Computed values

- the reaction cyclo[CH2CH2CH2CH2CH2CH]* → cyclo[CH2CH2CH2CH2CHCH]* + H* on Rh(211): r2SCAN+rVV10//rev-vdW-DF2 (remark: the same calculation in rev-vdW-DF2 missed its lab check; the slab's lower magnetic state isn't used) energy barrier for the surface reaction from the adsorbed initial state 0.12 eV
- decomposition of chemisorbed or physisorbed SiClI3 to surface-bound SiI3 and Cl on Co/Si-terminated CoSi(100): rev-vdW-DF2 (remark: this method missed its lab check; an adsorbate has partly split) energy barrier for the surface reaction from the adsorbed initial state 1.09 eV